DFT results

Task: estimate the RPBE on r2SCAN+rVV10 geometries result for a shorted capacitor of wurtzite Al0.67Sc0.33N (0001) on Mo(110) and under Al(111) (8 cation planes thick, ordered alloy with zigzag chains of the rarer cation, bcc Mo and fcc Al strained to fit the film, abrupt single-domain model, polarized away from the top interface) (remark: not checked against measurements; an electrode reconstructed).
Answer: out-of-plane electric field in the film (negative if it opposes the polarization) 2.4 MV/cm

Q: What does HISS give for a substitutional Rh impurity at the Hf site in ordered Hf0.5Zr0.5O2 in Pc, #7 (N↑ − N↓ equivalent to 0 μB at q = -1 and 1 μB at q = -2)?
A: The mass-weighted displacement ΔQ between the charge states (-1/-2) is 2.96 amu^½ Å and the largest displacement of an atom between the charge states (-1/-2) is 0.34 Å.

Q: What does r2SCAN on HSE06 geometries give for Ga on Zr's site next to a vacancy of O in monoclinic ZrO2 in P21/c (charge 0, spin 1/2, on the O site with 3 Zr at a mean 2.09 Å, about C1 symmetry, nucleus: O with 4 Zr at 2.11 to 2.28 Å, 4.97 Å from the atom with the most spin) (remark: this charge is never the stable one; in a test radical the isotropic part was over 25% off the all-electron value)?
A: The isotropic ¹⁷O hyperfine coupling a is -6.79 MHz and the axial ¹⁷O hyperfine coupling b (A∥ = a + 2b) is -1.12 MHz.

Task: estimate the RPBE//rev-vdW-DF2 result for the reaction Mo((CH3)3CN)2(N(CH3)2)2* → Mo((CH3)3CN)(N(CH3)2)2* + (CH3)3CN* on Si-terminated tetragonal MoSi2(112) precovered with 3.6 I per nm² (slab cell with a surface area of 1.65 nm²) (remark: the surface itself rearranges; the reactant is unbound in this method, so this means little).
Answer: activation barrier from the adsorbed reactant 2.97 eV